[r²SCAN] ordered Hf₀.₅Zr₀.₅O₂ (space group #7), H–C defect pair (Hᵢ–C_O), at an O site coordinated by 2 Hf and 1 Zr (mean distance 2.11 Å), magnetic moment 1 μB in charge state +2 and 0 μB in charge state +1, metastable configuration in charge state +1 (remark: it has rearranged away from the named sites; one charge is never the lowest (negative U); such values missed their lab check): relaxation energy in charge state +2, from the equilibrium geometry of charge state +1 = 1.03 eV, Huang–Rhys factor S for relaxation in charge state +2 from the geometry of charge state +1 = 22, ħω_eff, charge state q = +2, along the +2/+1 configuration coordinate = 41 meV, relaxation energy in charge state +1, from the equilibrium geometry of charge state +2 = 1.04 eV, Huang–Rhys factor S for relaxation in charge state +1 from the geometry of charge state +2 = 24, ħω_eff, charge state q = +1, along the +2/+1 configuration coordinate = 37 meV
[HSE] cubic Y₂O₃ (space group #206), vacancy–N defect pair (Vac_Y–N_O), charge 0, spin 1, on the Y site with 6 O at a mean 2.28 Å, about C1 symmetry, nucleus: Y with 6 O at 2.18 to 2.63 Å, 3.42 Å from the atom with the most spin, mean of 2 alike (remark: the isotropic part lacks core polarization): A_iso(⁸⁹Y) = -3.25 MHz, ⁸⁹Y dipolar hyperfine coupling constant T (A∥ = A_iso + 2T) = -0.53 MHz
[TASK] C on O's site with added H near the interface of amorphous Al2O3 on amorphous InGaZnO4, 2.8 Å into the amorphous InGaZnO4 from interface 1 (remark: one site in one model; a metastable level in HSE06; the glass itself may hold the carrier; the passivant doesn't stay bonded at the defect; includes a wider rearrangement of the stack; an unsure charge correction; its depth differs with its charge; the same calculation in HSE06 missed its lab check): thermodynamic transition level ε(+7/+5) relative to the valence band maximum of amorphous InGaZnO₄ = 1.89 eV, thermodynamic transition level ε(+5/+4) relative to the valence band maximum of amorphous InGaZnO₄ = 1.79 eV
[DD-PBE0 on HSE06 geometries] GaN, Fe–Ca defect pair (Fe_Ga–Ca_Ga), charge +1, spin 5/2, about Cs symmetry, nucleus: Fe with 4 N at 1.83 to 1.94 Å, part of the defect and with the most spin (remark: transition-metal guests' couplings missed their lab check; the ground state is unsure; the orbital term is left out, and may be large): A_iso(⁵⁷Fe) = -10.6 MHz, ⁵⁷Fe dipolar hyperfine parameter A_dip (A∥ = A_iso + 2A_dip) = -1.29 MHz
[r²SCAN+rVV10 on rev-vdW-DF2 geometries] clean W(110), ordered monolayer of the carboxylic acid C19H38O2 (R-COOH → RCOO* + ½ H2, R = octadecyl) (remark: not checked against measurements; a small difference, which magnifies errors; at one density or more, a carboxylate has bent over, and binds through its carbon too): energy change per molecule added on taking the packing density from 4.04 to 4.72 per nm² (negative if energy is released) = -4.4 eV
[PBEsol ΔSCF on HSE06 geometries] amorphous HfO2 on amorphous In3GaZn2O8, Hf atom (bonded to 7 O at 2.03 to 2.22 Å; 2.1 Å from the defect's centre; 6.1 Å into the amorphous HfO2 from the other interface) at an O vacancy (charge +2; 4.4 Å into the amorphous HfO2 from the interface) in a stack (remark: atoms' shifts narrowly missed their lab check; one small model of the interface; includes a wider rearrangement of the stack; atoms move off their sites; the defect has rebonded away from its first site; the frozen core made Hf's shifts 21% too large in test molecules): Hf 4f CLS vs. the same atom with the defect absent = 0.35 eV, Hf 4f chemical shift due to initial-state effects, relative to the same atom in the defect-free system = 0.36 eV, Hf 4f chemical shift due to final-state effects, relative to the same atom in the defect-free system = -0.01 eV
[r²SCAN] cubic Sc2O3 (space group Ia-3), N on O's site next to N on O's site, charge +3, C1 symmetry, local vibrational mode: the only one, mainly a stretch of N-N: fraction of the mode's kinetic energy on the other of the two defect N atoms = 0.50, fraction of the mode's kinetic energy on one of the two N atoms of the defect = 0.50, angle of the mode eigenvector to a ⟨110⟩ axis at the second of the defect's two nitrogen atoms = 15 deg
[DD-PBE0 on HSE06 geometries] alpha-quartz SiO₂, K–Zr defect pair (Kᵢ–Zr_Si), charge 0, spin 1/2, about C1 symmetry, nucleus: O with 1 Si at 1.58 Å, 1 Zr at 2.02 Å and 1 K at 2.58 Å, 2.02 Å from the atom with the most spin (remark: this charge is never the stable one): a_iso(¹⁷O) = -4.35 MHz, A_dip(¹⁷O) (A∥ = A_iso + 2A_dip) = -2.13 MHz, ¹⁷O nuclear quadrupole coupling e²Qq/h = -3.24 MHz, Voronoi spin population of the atom = 0.044 electrons
[r²SCAN+rVV10//rev-vdW-DF2] reaction Ta((CH3)3CN)(HN(CH3)2)(N(CH3)2)2N* → Ta((CH3)3CN)(N(CH3)2)2N* + HN(CH3)2* on N-terminated ε-TaN(10-11) (remark: this method puts whole depositions too far uphill): ΔE of reaction with adsorbates at infinite separation = -1.63 eV
[HSE] As at the Ga site near the In₀.₅Ga₀.₅As(110) interface with Al₂O₃ on top, distance 9.1 Å into In₀.₅Ga₀.₅As from interface 2, (110) lower face of In₀.₅Ga₀.₅As meeting Al₂O₃, site coordinated by 4 As (remark: one site in one model; this method missed its lab check): (+2/+1) charge transition level above the VBM of In₀.₅Ga₀.₅As = 0.19 eV, conduction band minimum of In₀.₅Ga₀.₅As minus the (+2/+1) charge transition level = 0.33 eV, thermodynamic transition level ε(+2/+1) relative to the valence band maximum of amorphous Al₂O₃ = 3.55 eV, conduction band minimum of amorphous Al₂O₃ minus the (+2/+1) charge transition level = 1.88 eV
[HSE] AlN, Zr–C defect pair (Zr_Al–C_N), minimum-energy configuration at every charge state (remark: not checked against measurements): change in charged-state formation energy at EF = VBM, q = -1, hydrostatic ΔV/V = -1.5% = 263 meV, change in charged-state formation energy at EF = VBM, q = -1, hydrostatic ΔV/V = +1.5% = -258 meV, change in defect formation energy at -2% biaxial strain in the (001) plane for charge state -1, with the Fermi level at the VBM = 940 meV, change in defect formation energy at +2% biaxial strain in the (001) plane for charge state -1, with the Fermi level at the VBM = -939 meV, formation enthalpy change of the defect in charge state -1 with uniaxial loading along [100] to -1% strain, preferred orientation, Fermi energy at the valence-band edge = 154 meV, formation enthalpy change of the defect in charge state -1 with uniaxial loading along [100] to +1% strain, preferred orientation, Fermi energy at the valence-band edge = -196 meV
[RPBE] N diffusion along the Σ13 (510)[001] STGB in bcc Mo (remark: the same calculation in r2SCAN missed its lab check): Em(N_i) along [001] = 0.69 eV, Em(N_i) along [15̄0] = 2.15 eV
[HISS] O at the N site near the GaN(0001) interface with Al₂O₃ on top, 6.1 Å into the GaN from interface 2, the N face, (000-1), of GaN against Al2O3, at a site bonded to 4 Ga, Fermi level at the VBM of GaN, against O2 molecules and N2 molecules (remark: one site in one model; not checked against measurements): formation energy (q = +1) = -4.54 eV
[r²SCAN+rVV10] BCl₃ on clean TiC(100), undissociated, 0.82 molecules/nm²: total Bader charge summed over the adsorbate atoms, net of nuclear charge = -0.14 e, work function change upon adsorption = 0.53 eV
[transition-state theory with Eckart tunneling on ωB97M-V//ωB97X-D3(BJ)] gas-phase reaction of Rh(CH₂CHCH₂)(CO) with HF giving the oxidative-addition product RhH(CH₂CHCH₂)F(CO) (remark: this method missed its lab check on rates; may be far slower at low pressure): log₁₀ reaction probability per collision (100 °C, high-pressure limit) = -9.3, log₁₀ reaction probability per collision (200 °C, high-pressure limit) = -8.2, log₁₀ reaction probability per collision (300 °C, high-pressure limit) = -7.4, log₁₀ reaction probability per collision (400 °C, high-pressure limit) = -6.9
[rev-vdW-DF2] an adlayer of atomic C on Rh(100), 1.16 nm² cell: WF at 0.9 per nm² = 5.42 eV, layer-averaged Bader charge of the adsorbates at a surface density of 0.9 nm⁻² = -0.55 e, WF at 3.4 per nm² = 5.57 eV, layer-averaged Bader charge of the adsorbates at a surface density of 3.4 nm⁻² = -0.56 e, WF at 5.2 per nm² = 5.68 eV, layer-averaged Bader charge of the adsorbates at a surface density of 5.2 nm⁻² = -0.54 e
[harmonic transition-state theory on RPBE//rev-vdW-DF2] cyclo[CH₂CH₂CH₂CHCH]* → cyclo[CH₂CH₂CHCHCH]* + H* on Ir(100): log10 k_fwd (s⁻¹) at 200 °C = 8.3, log10 k_fwd (s⁻¹) at 300 °C = 9.1, log10 k_fwd (s⁻¹) at 400 °C = 9.7, base-10 logarithm of the per-site reverse rate constant in s⁻¹ at 300 °C and unit coverages = 6.3, log10 of the reactive sticking probability at 300 °C = -4.0
[r²SCAN] amorphous 3:2:1 indium-gallium-zinc oxide, O atom (bonded to 2 In and 1 Ga; 3.06 Å from the defect) at interstitial H (charge -1; as H on metal; nearest metals In at 1.8 Å, Ga at 2.4 Å, Ga at 2.9 Å, In at 2.9 Å and Zn at 3.0 Å) (remark: not checked against measurements; a learned potential made the glass; usually not the lowest form at this charge; without the cell's charged background, about 0.2 eV higher per unit of positive charge; with the core hole its sign may differ): initial-state O 1s core-level shift (CLS) from the mean O binding energy in the defect-free film = 0.32 eV, initial-state ΔBE(O 1s) vs. the same atom without the defect = -0.03 eV
[r²SCAN+rVV10] short-circuited Pt(111)/Hf₀.₅Zr₀.₅O₂(111)/Pt(111) capacitor with the film in the ferroelectric Pca2_1 phase, 6 cation planes thick, ordered alloy, fcc Pt strained to fit the film, abrupt single-domain model, polarization counted from cubic fluorite, with 1/2 O added and 1/2 H added for each outermost cation at its top interface, polarized away from the top interface, at the interface that the polarization points away from (remark: not checked against measurements; an electrode reconstructed): number of contacts from film O to electrode Pt, normalized by interface area = 11.0 per nm², minimum distance between O in the film and Pt in the electrode = 2.00 Å, average O–Pt contact length (O in the film, Pt in the electrode) = 2.19 Å, number of contacts from film Hf to electrode Pt, normalized by interface area = 2.2 per nm², minimum distance between Hf in the film and Pt in the electrode = 3.60 Å, average Hf–Pt contact length (Hf in the film, Pt in the electrode) = 3.60 Å
[LC-ωPBE-D3(BJ)/SMD//B3LYP-D4 with no outer waters] aqueous conversion of [Ag(C3H2O4)2]³⁻ (linear, singlet, ligand bound by 2 carboxyl O) to [Ag(C3H2O4)2]³⁻ (T-shaped, singlet, ligand bound by 3 carboxyl O), ligand, in any protonation state: malonate (remark: not checked against measurements): ΔG°(25 °C) = 0.6 kJ mol⁻¹
[HSE06 (relaxed in HSE06) + transition-state theory with r²SCAN prefactors] H interstitial in amorphous Ga-Sn-O (Ga:Sn = 1:1), site-averaged (remark: a learned potential made the glass; not checked against measurements; in r2SCAN it would probably ionise first at some sites): log10(rate/s⁻¹) at T = 100 °C, metal-bound H hopping to another metal by the lowest-barrier path, charge -1 = -2.8, log10(rate/s⁻¹) at T = 250 °C, metal-bound H hopping to another metal by the lowest-barrier path, charge -1 = 1.7, log10(rate/s⁻¹) at T = 400 °C, metal-bound H hopping to another metal by the lowest-barrier path, charge -1 = 4.1
[HSE06 on r²SCAN+rVV10 geometries] charge-compensated Gd/Si co-doped polar orthorhombic HfO₂ (Pca2_1) with Gd on 12.5% and Si on 6.25% of cation sites and vacancies on 3.12% of O sites, fully relaxed, one Hf₂₆Gd₄Si₂O₆₂ SQS, uniform switching through the tetragonal P4_2/nmc structure (remark: the polar phase is strongly distorted; includes an atom's hop to another site; the tetragonal structure is distorted; 4f levels left out): theoretical bandgap energy (at the transition state) = 5.34 eV
[r²SCAN+rVV10//rev-vdW-DF2] reaction Al(N(CH3)2)Cl2* → AlCl2* + N(CH3)2* on Al/Cu-terminated η2-CuAl(001) (axes b < c < a) (remark: this method puts whole depositions too far uphill): ΔE of reaction with adsorbates at infinite separation = 0.84 eV
[r²SCAN on HSE06 geometries] β-Si₃N₄, Ti–Al defect pair (Ti_Si–Al_Si), charge 0, spin 1/2, about C1 symmetry, nucleus: Ti with 4 N at 1.83 to 1.89 Å, part of the defect, 4.48 Å from the atom with the most spin: Voronoi spin population of the atom = -0.002 electrons
[r²SCAN] Mg_Zr in a-Cu₅₀Zr₅₀, site-averaged (remark: not checked against measurements; a learned potential made the glass; only 1 site gave a value; sites were chosen for an easy hop of the host's atom): binding energy with an adjacent zirconium vacancy, positive when binding is favorable = 0.02 eV, ΔE‡ for the hop into a neighboring Zr vacancy = 0.44 eV
[PBEsol on HSE06 geometries] o-HfO₂ (space group #29), Ta–Sc defect pair (Ta_Hf–Sc_Hf), charge -1, spin 1/2, about C1 symmetry, nucleus: Sc with 7 O at 2.12 to 2.34 Å, part of the defect, 3.67 Å from the atom with the most spin (remark: the electron may be partly the host's own): Voronoi spin population of the atom = 0.002 electrons
[LC-ωPBE-D3(BJ)/SMD//B3LYP-D4] Si–N bond-breaking reaction between H₂F₃⁻ and a cluster mimicking silicon nitride (Si(NH₂)F₂-N(SiH₃)₂) under aqueous conditions, explicit solvation by 3 further H2O, 1 mol dm⁻³ etchant, by an associative mechanism (remark: this method missed its lab check): free energy of the pre-reaction complex with respect to the isolated reactants at 25 °C = 34.1 kJ mol⁻¹, first transition-state free energy with respect to infinitely separated reactants (silicon–fluorine bond formation and hydrogen transfer, 25 °C) = 41.1 kJ mol⁻¹, free energy of intermediate 1 (adduct) at 25 °C with respect to the separated reactants = 0.4 kJ mol⁻¹, G(INT2, adduct) − G(separated reactants) at 25 °C = -27.5 kJ mol⁻¹, G_rel of TS3 (Si–F formation + H transfer, 25 °C, zero at isolated reactants) = -12.9 kJ mol⁻¹, Gibbs free energy of the third intermediate (adduct) relative to the separated reactants at 25 °C = -64.4 kJ mol⁻¹
[r²SCAN+rVV10] Mg/wurtzite ZnO(101̄0) (single adatom, bare surface) (remark: this method missed its lab check on metal adatoms; the adatom is metastable, as it's lower once it enters or rearranges the surface): adatom adsorption energy E_ads (gas-phase atom as zero, negative if bound) = -2.038 eV
[r²SCAN+rVV10] SnS-type SiGeSe₂ monolayer, SiSe side up and GeSe side down, optimized from a polar starting geometry (remark: not checked against measurements; another form is lower than the polar one): d_min(Ge–Se) for Ge with CN = 5 = 2.53 Å, longest Ge-Se distance for 5-coordinate Ge = 3.53 Å, d_min(Si–Se) for Si with CN = 5 = 2.45 Å, longest Si-Se distance for 5-coordinate Si = 3.61 Å
[r²SCAN+rVV10] organosilicate glass (SiCOH) with one methyl group to each Si (modelled as Si22C22O33H66), reaction Si-CH3 + CH3OH → Si-OCH3 + CH4 of one molecule with one Si-CH3 bond, at the bond with the lowest transition state found (remark: barely checked against measurements; the glass is a bond-switching model; probably about 0.2 eV too low, to judge by coupled cluster on molecules): reaction barrier measured from the molecule's most stable state beside the bond = 1.82 eV
[ωB97X-D3(BJ)] the gas-phase protolysis BBr(OH)2 + H2O → B(OH)3 + HBr: length of the newly formed B–O bond in the first product = 1.37 Å, MBO(B–O) for the new bond in the first product = 1.41, partial atomic charge (Hirshfeld) on B in product 1 = 0.31 e, r_H–Br (new bond in product 2) = 1.42 Å, Mayer bond order between the newly bonded H and Br atoms in the second product = 0.99
[GGA-PBEsol] magnesium atom replacing aluminum at the Σ3 [11̄0](112) symmetric tilt grain boundary in IrAl of CsCl type, one impurity atom per 0.88 nm² (remark: not checked against measurements): energy change on moving the solute from a substitutional site in bulk IrAl to the most stable segregation site = 0.08 eV